Computed values

InGaZnO4 in the amorphous state, O atom (bonded to 2 In and 1 Zn at 1.95 to 2.12 Å), pristine, quenched model 2; HSE06 on r²SCAN geometries (remark: such values missed their lab check; a learned potential made the glass); ¹⁷O C_Q: 4.92 MHz